Computed values

Calculations on boron-site aluminum (3-fold site) in B4NiY (I4/mmm) (1 of 16 replaced) with r2SCAN+rVV10 yield a density of states within about 0.4 eV of the Fermi level of 0.254 states/eV per atom.
Calculations on Re2U (P63/mmc) with DFT-PBEsol yield a density of states within about 0.4 eV of the Fermi level of 1.737 states/eV per atom.
With rVV10, we obtain for TaW3S3Se5 (P1) a density of states within about 0.4 eV of the Fermi level of 0.330 states/eV per atom.
Calculations on a neutral tungsten vacancy defect (site 1 of 3) in NbSSe7W3 (Pm) (24-site supercell) with DFT-HSE06 (remark: doubtful: the cell, or its vacuum, may be too small for this result) yield a density of states within about 0.4 eV of the Fermi level of 0.060 states/eV per atom.
With DFT-HSE06, we obtain for a neutral strontium vacancy defect (site 2 of 2) in HfNb2O9Sr3 (P4/mmm) (30-site supercell) a density of states within about 0.4 eV of the Fermi level of 0.155 states/eV per atom.
Calculations on Pt5Ni3Ge7Si (Pm) with optB88-vdW yield a density of states within about 0.4 eV of the Fermi level of 0.322 states/eV per atom.
With HISS, we obtain for a neutral Ti vacancy (next to 6 N) in Ti3CN2 (P4/nmm) (48-atom cell) a density of states within about 0.4 eV of the Fermi level of 0.210 states/eV per atom.
Calculations on Co3Ni3V (P63/m) with DFT-PBEsol yield a density of states within about 0.4 eV of the Fermi level of 1.010 states/eV per atom, a spin polarisation near the Fermi level of -32.39 %, a shear modulus (Hill average) of 110.5 GPa, a Young's modulus (Hill average) of 287.0 GPa, an elastic constant C11 of 391.3 GPa and an elastic constant C12 of 178.3 GPa.
With DFT-r2SCAN, we obtain for ordered Sn0.1Ge0.9 (I-4m2) a density of states within about 0.4 eV of the Fermi level of 0.032 states/eV per atom.
With DFT-PBEsol, we obtain for Ti2FeIr (Fm-3m) a density of states within about 0.4 eV of the Fermi level of 0.697 states/eV per atom, a spin polarisation near the Fermi level of 43.36 % and a largest spin moment on one atom of 1.154 μB.
Calculations on aluminum-site lead in ordered Ga0.5Al0.5O (R-3m) (14.3% Pb substitution) with DFT-PBEsol yield a density of states within about 0.4 eV of the Fermi level of 0.106 states/eV per atom.
Calculations on Nb5PSi2 (Fmmm) with rev-vdW-DF2 yield a density of states within about 0.4 eV of the Fermi level of 0.520 states/eV per atom.
Calculations on Ag17Cu3 (P1) with DFT-r2SCAN (remark: doubtful) yield a density of states within about 0.4 eV of the Fermi level of 0.237 states/eV per atom.
Calculations on nickel-site gallium in δ-Al3Ni2 (P-3m1) (1 of 12 replaced) with DFT-PBEsol yield a density of states within about 0.4 eV of the Fermi level of 0.244 states/eV per atom.
With AM05, we obtain for rock-salt NSc (Fm-3m) a density of states within about 0.4 eV of the Fermi level of 0.043 states/eV per atom.
Calculations on B3C3Si4Ti10 (P2/m) with DFT-HSE06 yield a density of states within about 0.4 eV of the Fermi level of 0.237 states/eV per atom.